DFT results

At the r2SCAN+rVV10//rev-vdW-DF2 level, adsorbed CH2CCH on N/Ti-terminated TiN(100) (remark: the same calculation in rev-vdW-DF2 missed its lab check) shows an energy of formation from CH4(g) and H2(g) of 4.38 eV. According to r2SCAN+rVV10//rev-vdW-DF2, Ta(NH)F(ads) on nitrogen-terminated ε-TaN(10-11) (remark: the same calculation in rev-vdW-DF2 missed its lab check) has an E_form using solid Ta and HF, NH3 and H2 gases as references of -3.46 eV. At the HISS level, the N_O defect in a-In-Ga-Zn-O with a cation ratio of In:Ga:Zn = 5:1:3 (mean over sites, E_F = E_CBM, vs. ½N2 and ½O2) (remark: a learned potential made the glass; not checked against measurements, and a related check on crystals missed; a single hole may be bound too weakly) shows a defect formation energy, q = 0 of 4.85 eV. According to optB88-vdW//rev-vdW-DF2, AlH2(N(CH3)3) adsorbed on Cu(111) (remark: the same calculation in rev-vdW-DF2 missed its lab check; some starts fell apart, so it may be short-lived) has an E_form using solid Al and CH4, NH3 and H2 gases as references of 0.94 eV. According to HSE06 (relaxed in HSE06), the nitrogen-on-oxygen substitutional defect in InGaZnO4 (amorphous, low density, 5.24 g/cm³) (O site, original bond lengths 1.87 Å (Ga), 2.11 Å (In), 2.15 Å (In), Fermi energy at the CBM, relative to ½N2 and ½O2) (remark: a learned potential made the glass; not checked against measurements, and a related check on crystals missed; one site in one model) has a defect formation energy, q = +1 of 5.66 eV, a defect formation energy, q = 0 of 4.64 eV and a defect formation energy, q = -1 of 3.23 eV. According to r2SCAN+rVV10//rev-vdW-DF2, SiOC(CH3)(CHC(CH3)(O)) adsorbed on Rh(211) (remark: the same calculation in rev-vdW-DF2 missed its lab check; the slab's lower magnetic state isn't used) has a ΔE_form (ref. CH4(g), H2O(g), SiH4(g), H2(g)) of 0.94 eV. According to hybrid DFT (HSE06), oxygen interstitial (O_i) in a-In-Ga-Zn-O with In:Ga:Zn = 2:1:2 (at a site where it rests at charge 0 as a peroxide ion, with O bonded to Ga at 2.12 Å, In at 2.23 Å, and O bonded to Ga at 1.94 Å, Zn at 1.97 Å, Fermi level at the conduction band minimum, against ½O2) (remark: a learned potential made the glass; not checked against measurements, and a related check on crystals missed; a single hole may be bound too weakly; one site in one model) has a defect formation energy, q = -1 of 0.80 eV. At the r2SCAN+rVV10//rev-vdW-DF2 level, SiHCl/TiSi(210) (Si termination, lattice parameters b < c < a) (remark: the same calculation in rev-vdW-DF2 missed its lab check) shows a ΔE_f (vs. SiH4(g), HCl(g), H2(g)) of -1.57 eV. According to optB88-vdW//rev-vdW-DF2, surface-bound SiClCH3 on silicon-terminated Mo5Si3(110) (remark: the same calculation in rev-vdW-DF2 missed its lab check) has a ΔE_form (ref. CH4(g), SiH4(g), HCl(g), H2(g)) of -1.70 eV. According to DFT (r2SCAN), the N-for-O substitution in amorphous In-Zn oxide with 2 In to every 1 Zn (former O site (4 × In, originally 2.10, 2.18, 2.26, 2.26 Å), E_F at CB edge, vs. 1/2 N2 and 1/2 O2) (remark: a learned potential made the glass; not checked against measurements, and a related check on crystals missed; a single hole may be bound too weakly; one site in one model) has a defect formation energy, q = 0 of 4.85 eV. At the rev-vdW-DF2 level, CH3CH on the (321) surface of molybdenum (remark: this method missed its lab check) shows an energy of formation from CH4(g) and H2(g) of 0.89 eV. At the DD-PBE0 level, O interstitial in an amorphous Ga-Zn mixed oxide (Ga:Zn = 1:2 by moles of metal) (site with a peroxide configuration at q = 0, one O bonded to two Zn (1.92, 2.08 Å), the other to Ga (1.88 Å) and Zn (2.03 Å), E_F at the CBM, referenced to ½O2) (remark: a learned potential made the glass; not checked against measurements, and a related check on crystals missed; one site in one model; includes a lasting rearrangement of the glass) shows a defect formation energy, q = -2 of -2.79 eV. At the RPBE//rev-vdW-DF2 level, CoCp adsorbed on Si-terminated CoSi2(111) precovered with 16.1 Si per nm² (1.12 nm² cell) (remark: the same calculation in rev-vdW-DF2 missed its lab check on clean surfaces) shows a formation energy relative to Co(s), CH4(g) and H2(g) of 5.73 eV and a shift in adsorption energy vs. the clean surface (positive if weaker) of 0.40 eV. According to optB88-vdW//rev-vdW-DF2, TiCpCl2 adsorbed on Si-terminated C54-TiSi2(111) precovered with 18.4 Si per nm² (simulation cell of 1.36 nm² in the surface plane) (remark: the same calculation in rev-vdW-DF2 missed its lab check on clean surfaces; the surface itself rearranges; the layer rearranges into a lower form than its reference; an adsorbed state may be short-lived; the layer is metastable) has an E_form using solid Ti and CH4, HCl and H2 gases as references of 0.00 eV and a shift in adsorption energy vs. the clean surface (positive if weaker) of -1.05 eV. At the HSE06 (relaxed in HSE06) level, one added water molecule (whole or as two hydroxyls) in amorphous Ga-Zn oxide (Ga:Zn = 1:1) (at a site beside a void where it rests at charge 0 as two hydroxyls, with O bonded to Ga at 2.01 Å, Zn at 2.10 Å, Ga at 2.14 Å, and O bonded to Ga at 2.01 Å, Zn at 2.04 Å, Fermi level at the conduction band minimum, against water vapour) (remark: a learned potential made the glass; not checked against measurements, and a related check on crystals missed; without dispersion; one site in one model) shows a defect formation energy, q = 0 of -0.25 eV. At the hybrid DFT (HSE06) level, an O vacancy near the a-Al2O3/c-In2O3(001) (bixbyite) interface (0.1 Å into the amorphous Al2O3 from interface 1, at a site bonded to 2 Al + 2 In, Fermi level at the VBM of bixbyite In2O3, against O2 molecules) (remark: one site in one model; includes a wider rearrangement of the stack; not converged with the cell's size; not checked against measurements) shows a formation energy (q = +1) of 1.49 eV and a formation energy (q = 0) of 4.00 eV. At the HSE06 (relaxed in HSE06) level, the F_O defect in a-In-Ga-Zn-O with a cation ratio of In:Ga:Zn = 5:1:6 (originally fourfold-coordinated O site, 1.99 Å to Zn, 2.05 Å to In, 2.12 Å to Zn, 2.31 Å to In, Fermi level at the bottom of the conduction band, ½F2 and ½O2 as references) (remark: a learned potential made the glass; not checked against measurements; one site in one model) shows a defect formation energy, q = +1 of -1.38 eV. At the optB88-vdW//rev-vdW-DF2 level, CH2N on the (0001) surface of ruthenium (remark: the same calculation in rev-vdW-DF2 missed its lab check) shows a ΔE_f (vs. CH4(g), NH3(g), H2(g)) of 0.44 eV. According to DFT (r2SCAN), Cl on O's site in amorphous In-Zn oxide (In:Zn = 1:2) (at an O site originally bonded to Zn at 1.95 Å, Zn at 2.03 Å, In at 2.12 Å, In at 2.51 Å, Fermi level at the conduction band minimum, against ½Cl2 and ½O2) (remark: a learned potential made the glass; not checked against measurements; one site in one model; in a larger cell the conduction band may take its electrons; includes a lasting rearrangement of the glass) has a defect formation energy, q = -1 of 2.54 eV. At the RPBE//rev-vdW-DF2 level, adsorbed CHNC(CH3)NC on Co/Si-terminated CoSi(100) (remark: the same calculation in rev-vdW-DF2 missed its lab check) shows a ΔE_f (vs. CH4(g), NH3(g), H2(g)) of 7.33 eV. At the HISS level, N on O's site in amorphous In-Ga-Zn oxide (In:Ga:Zn = 4:1:1) (at an O site originally bonded to Ga at 1.98 Å, Zn at 2.05 Å, In at 2.11 Å, In at 2.21 Å, Fermi level at the conduction band minimum, against ½N2 and ½O2) (remark: a learned potential made the glass; not checked against measurements, and a related check on crystals missed; a single hole may be bound too weakly; one site in one model; may include the glass's own relaxation) shows a defect formation energy, q = 0 of 5.19 eV. At the hybrid DFT (HSE06) level, O vacancy in the vicinity of the a-InGa3Zn2O8/a-Al2O3 interface (4.2 Å deep in a-Al2O3 from interface 1, bonded to 4 Al, for E_F at the valence band edge of a-InGa3Zn2O8 and O2 molecules as the reservoir) (remark: one site in one model; a lower structure may be missing; not checked against measurements) shows a formation energy (q = +2) of -1.04 eV. According to RPBE//rev-vdW-DF2, SiBr2Cl surface species on an WSi2(112) slab (tetragonal, Si-terminated) (remark: the same calculation in rev-vdW-DF2 missed its lab check) has a ΔE_form (ref. HCl(g), SiH4(g), HBr(g), H2(g)) of -2.63 eV. According to DFT (r2SCAN), the N_O defect in a-In-Ga-Zn-O with a cation ratio of In:Ga:Zn = 1:1:4 (former O site (4 × Zn, originally 1.94, 1.99, 2.01, 2.02 Å), E_F at CB edge, vs. 1/2 N2 and 1/2 O2) (remark: a learned potential made the glass; not checked against measurements, and a related check on crystals missed; one site in one model; may include the glass's own relaxation; in a larger cell the conduction band may take its electrons) has a defect formation energy, q = -1 of 3.95 eV.